Simulation summary

a lone ruthenium adatom on a pseudomorphic Nb monolayer film on W(110) was studied in transition-state theory on RPBE with r²SCAN+rVV10's prefactor (remark: not checked against measurements; the added element's arrangement is assumed), where its per-path rate constant for hopping in the lowest-barrier direction at 25 °C equals 220 s⁻¹, its per-path rate constant for hopping in the lowest-barrier direction at 100 °C equals 22000 s⁻¹, its per-path rate constant for hopping in the lowest-barrier direction at 250 °C equals 4.1e+06 s⁻¹ and its per-path rate constant for hopping in the lowest-barrier direction at 400 °C equals 7.5e+07 s⁻¹.
A Cu–Al defect pair (Cu_i–Al_Si) in alpha-quartz SiO2 [P3221] (charge 0, C1 symmetry, local vibrational mode: the only one, mostly of atoms other than the defect's Al, in a phonon gap) was studied in HSE06 at r²SCAN's lattice (remark: its lab check passed, but had no case like this), where its harmonic vibrational wavenumber equals 1015 cm^-1.
Within PBEsol ΔSCF on r²SCAN+rVV10 geometries, a P atom (bonded to 3 Ru of the surface) of reacted PCl3 (split into P (on Ru) and 3 × Cl (on Ru)) on clean Ru(0001) (areal coverage of 0.99 per square nanometer) (remark: its lab check passed, but had no case like this; other products may be lower) is found to have a P 2p3/2 core-electron binding energy (CEBE) from EF on a scale anchored to one measured line of 128.39 eV.
Within HSE06 on r²SCAN geometries, a Ga atom (neighbours O at 1.83, 1.83, 1.84 and 1.87 Å; nearest metal Zn at 3.10 Å; 2.27 Å from the defect) at interstitial H (charge +1; as a hydroxyl; nearest metals Ga at 2.3 Å, Zn at 2.3 Å, Ga at 2.4 Å, Ga at 2.6 Å and Zn at 2.8 Å) in amorphous Ga-Zn oxide (Ga:Zn = 1:1) (remark: such values missed their lab check; a learned potential made the glass) is found to have a ⁷¹Ga quadrupolar coupling constant C_Q of 4.9 MHz and a quadrupole asymmetry parameter η of 0.61.
the second transition state in the aqueous cleavage of the Si-N bond of Si(OH)3-NH2 (a cluster model of silicon nitride) by acid hydrolysis with H3O⁺ (2 further explicit waters, etchant at 1 mol/L, associative path; at this point: Si-N breaks and 4 H transfers) was studied in ωB97M-V/SMD//B3LYP-D4, where its Si(central)–N(leaving) Wiberg index equals 0.14, its net atomic charge of the silicon centre from intrinsic atomic orbitals equals 1.94 e and its leaving N atom charge (IAO) equals -0.84 e.
A Cl atom (bonded to Zr, and to Ga of the surface) of intact adsorbed ZrCl4 on bare, unpassivated amorphous InGaZnO4 (areal coverage of 0.86 per square nanometer) was studied in HSE06 ΔSCF on r²SCAN+rVV10 geometries (remark: not checked against measurements; one small patch, and a learned potential made the glass), where its Cl 2p3/2 core-level shift (CLS) from the line of Cl bound to Zr in gas-phase ZrCl4 equals -1.32 eV.
Within rev-vdW-DF2, the reaction Zn(C2H5)(hfac)* → Zn(C2H5)* + hfac* on Ir(111) (hfac: hexafluoroacetylacetonate) (remark: this method puts whole depositions too far uphill) is found to have a ΔE of reaction with adsorbates at infinite separation of 0.24 eV.
Ag_5 cluster on the clean α-Al2O3(0001) surface (no reaction with the surface) was studied in r²SCAN+rVV10 (remark: this method missed its lab check; the flat form isn't level), where its energy of the heaped or upright form less the flat-lying form equals 0.27 eV.
The band of the O-H stretch of OH bonded to Si (2 modes per cell) at the reacting site before the step O-H* + Hf(NEtMe)4 → O-Hf(NEtMe)3* + HNEtMe on silicon (100)-(2×1) surface with one OH group and one hydrogen atom per dimer and the groups lined up on one side of the row (1.2 nm² per periodic cell) was studied in rev-vdW-DF2, where its intensity-weighted average harmonic wavenumber equals 3650 cm^-1.
the gas-phase reaction SEt2 → SHEt + C2H4 was studied in r²SCAN-D4//PBE0-D3(BJ) (remark: not checked against measurements), where its one-step enthalpic barrier at 298 K equals 250.2 kJ mol⁻¹.
SiFN(CH3)2 adsorbed on the Si-terminated NiSi2(111) surface was studied in rev-vdW-DF2, where its net atoms-in-molecules (AIM) charge of the adsorbate equals -0.24 e, its work function change upon adsorption at one adsorbate per 1.15 nm² equals -0.51 eV and its largest harmonic frequency of the adsorbed species equals 3023 cm^-1.
An In atom (neighbours O at 2.06, 2.09, 2.11, 2.13 and 2.16 Å; nearest metal In at 3.20 Å; 2.17 Å from the defect) at an O vacancy (charge +1; the missing O was bonded to 2 In, 1 Ga and 1 Zn; nearest metals Ga at 1.6 Å, In at 2.2 Å, In at 2.3 Å, Zn at 2.6 Å and Ga at 3.2 Å) in amorphous phase of In-Ga-Zn-O with 3:1:1 cation stoichiometry was studied in LAK on r²SCAN geometries (remark: a learned potential made the glass; the structure isn't a minimum in HSE06; it may ionize in a larger cell; this form is never the stable one in HSE06), where its atomic s spin population ρs in the PAW sphere equals 0.002 electrons, its p spin population ρp inside the atom's PAW sphere equals -0.001 electrons and its on-site d spin population (PAW sphere) equals 0.002 electrons.
Within r²SCAN+rVV10, an orthorhombic (Pca2_1) Hf0.5Zr0.5O2(001) ferroelectric capacitor with W(110) electrodes at zero bias (8 cation planes thick, ordered alloy, bcc W strained to fit the film, abrupt single-domain model, polarization counted from cubic fluorite, with Ta in place of all the outermost cations and 1/2 O added for each outermost cation at its top interface, polarized away from the top interface, planes counted from the interface that the polarization points away from) (remark: not checked against measurements) is found to have a PDOS of cation plane 1 at the Fermi level of 0.16 per eV per cation, a PDOS of cation plane 2 at the Fermi level of 0.0066 per eV per cation, a PDOS of cation plane 3 at the Fermi level of 0.00024 per eV per cation, a PDOS of cation plane 4 at the Fermi level of 2e-05 per eV per cation, a PDOS of cation plane 5 at the Fermi level of 5.6e-05 per eV per cation and a PDOS of cation plane 6 at the Fermi level of 0.00067 per eV per cation.
An ordered monolayer of the phosphonic acid C12H11O3P (R-PO(OH)2 → RPO3H* + ½ H2, R = biphenyl-4-yl) on clean Mo(110) (molecular coverage 4.77 nm⁻², 2 per periodic cell) was studied in optB88-vdW on rev-vdW-DF2 geometries (remark: this kind of calculation missed its lab check; such changes were mostly too negative; noisy by about 0.05 eV), where its WF shift vs. uncoated substrate equals -2.36 eV.
Within ωB97M(2) with measured sublimation enthalpies and rev-vdW-DF2's formation energy of the solid, the reaction 3 MoCl4(g) + SiCl4(g) + 8 H2(g) → Mo3Si(s) + 16 HCl(g) (remark: the same calculation in ωB97M-V missed its lab check) is found to have an enthalpy of reaction at 298 K of 0.63 eV.
gaseous ZnFBr (name: bromofluorozinc) was studied in ωB97M-V//ωB97X-D3(BJ), where its Br 4p AO contribution to the ionized MO (vertical ionization) equals 97 % and its root-mean-square orbital radius r_rms of the electron removed by vertical ionization equals 1.4 Å.
gaseous Co(acac)3⁺ (doublet, cation of: tris(acetylacetonato)cobalt) was studied in ωB97X-D3(BJ), where its zero-point energy correction equals 9.340 eV.
Within HSE06-D3(BJ)//r²SCAN+rVV10, the reaction BH2* → BH* + H* (decomposition of an adsorbed fragment; the group's H moves to a surface C atom that is two bonds from its site) at two neighbouring atoms of a step's edge (C-BH2 and bare C) on 4H-SiC(0001) with single-bilayer steps and hydrogen passivation everywhere but the reaction site (in-plane supercell area 2.62 nm²) (remark: not checked against measurements; other bonds change too) is found to have an E_rxn of -0.64 eV.
Within transition-state theory on r²SCAN+rVV10, the reaction aniline → C6H6N* + H* (by C-H scission) on pristine NiSi(010) in the Pnma setting, where b is the smallest lattice parameter (at a gas pressure of 10 Pa, in a 1.13 nm² simulation cell) (remark: this method missed its lab check on sticking probabilities; assumes that the H is carried off; the slab has a lower form; with estimated vibrations) is found to have a log10 of the net rate per site in s⁻¹ at 150 °C, for this reaction in the absence of competing ones of -1.8, a log10 of the net rate per site in s⁻¹ at 250 °C, for this reaction in the absence of competing ones of 1.0, a log10 of the net rate per site in s⁻¹ at 350 °C, for this reaction in the absence of competing ones of 2.9 and a log10 of the net rate per site in s⁻¹ at 450 °C, for this reaction in the absence of competing ones of 3.8.
Within PBE0-D3(BJ)//ωB97X-D3(BJ), the gas-phase dissociation SiPh(OMe)3 → Si(OMe)3 + Ph (remark: not checked against measurements) is found to have a BDE at 0 K of 4.41 eV.
Within r²SCAN+rVV10, the reaction O-H* + RuCpEt(CO)2 → O-RuEt(CO)2* + CpH (RuCpEt(CO)2 = dicarbonyl(cyclopentadienyl)(ethyl)ruthenium) on amorphous HfO2 with 6.7×10¹⁴ OH/cm² (in-plane cell area 1.19 nm²) (remark: this method missed its lab check on barriers; a higher saddle may lie on the way; one patch of a glass that a learned potential made) is found to have an activation barrier relative to the adsorbed state of 1.38 eV and an ETS − E(separated reactants) of 0.33 eV.
Cu on Zn's site next to Li on Zn's site in wurtzite ZnO [P63mc] (in its lowest form at each charge) was studied in DD-r²SCAN (remark: not checked against measurements), where its lowest principal value of the elastic dipole tensor for q = -1, EF = E_VBM (positive = expansive) equals -4.0 eV, its second-largest principal value of the elastic dipole tensor Pij at q = -1 with the Fermi level at the valence band edge (positive sign for expansion) equals -3.2 eV and its largest principal value of the elastic dipole tensor in charge state -1 with the Fermi level at the VBM (positive for lattice expansion) equals -3.2 eV.
Within DFT-LDA, polar orthorhombic (Pca21) HfO2 with Pb on 3.12% of the cation sites and compensating vacancies on 1.56% of the O sites (zero stress, single Hf31PbO63 SQS, single domain, axis 1 ∥ long axis, axis 3 ∥ P (fluorite reference)) (remark: not checked against measurements) is found to have a stiffness tensor element c11 of 408 GPa, a stiffness tensor element c22 of 385 GPa, a stiffness tensor element c33 of 380 GPa, a stiffness tensor element c23 of 128 GPa, a stiffness tensor element c13 of 125 GPa and a stiffness tensor element c12 of 158 GPa.
The reaction N-H* + Ru(tmm)(CO)3 → N-Ru(CO)3(tmm·H)* (Ru(tmm)(CO)3 = tricarbonyl(trimethylenemethane)ruthenium) at a full inhibitor layer of butylamine (bound by BuNH2 → C4H11N*; 1.7 per nm²), less one molecule per cell, on amorphous Si3N4 with 4.3 NH2 and 4.3 NH per 100 Å² of surface (in-plane cell area 1.16 nm²) was studied in rev-vdW-DF2//r²SCAN+rVV10 (remark: not checked against measurements; a lower path may exist; from a constrained structure, not a true saddle; its edge-sharing tetrahedra may be unusually reactive; one patch of a glass that a learned potential made; the slab has a lower form; the true top may be higher), where its ETS − E(separated reactants) equals 0.30 eV, its activation barrier relative to the adsorbed state equals 0.93 eV and its ΔETS, inhibited minus uninhibited surface, each at its best site equals -0.09 eV.